First-principles data

## intermetallic TiPt3 (Pm-3m), on the lattice of TiCo3
DFT (PBEsol) results
remark: doubtful
N(E) within ~0.2 eV of EF: 0.435 states/eV per atom

## LiPtGa2 (Fm-3m)
DFT (PBE) results
N(E) within ~0.2 eV of EF: 0.225 states/eV per atom
average vF: 10.77 10⁵ m/s